Calculated properties

AlN, Ca$_{\mathrm{Al}}$-Li$_{\mathrm{Al}}$, charge 0, spin 1/2, about C1 symmetry, nucleus: Al with 4 N at 1.84 to 1.96 Å, 2.79 Å from the atom with the most spin / PBEsol on HSE06 geometries / quadrupole coupling eQVzz/h of ²⁷Al 11.0 MHz / net spin on the atom (in its Voronoi cell) 0.006 electrons
alpha-Al$_{2}$O$_{3}$, Hg$_{\mathrm{Al}}$ center, charge +2, spin 1/2, about C1 symmetry, nucleus: Al with 6 O at 1.84 to 1.99 Å, 1.87 Å from the atom with the most spin / DFT-HSE06 / quadrupole coupling eQVzz/h of ²⁷Al -1.73 MHz / field-gradient asymmetry η 0.89 / net spin on the atom (in its Voronoi cell) -0.002 electrons / net s spin on the atom (in its PAW sphere) -0.001 electrons / net p spin on the atom (in its PAW sphere) -0.001 electrons